{"compound": "CsP3O8", "space_group": "P-1", "system": "element: P, site: P3", "method": "BSE on r²SCAN", "BSE core-exciton binding energy of the first P K-edge peak [eV]": 2.2, "X-ray linear dichroism (XLD) at the phosphorus K edge [Mb]": 1.64}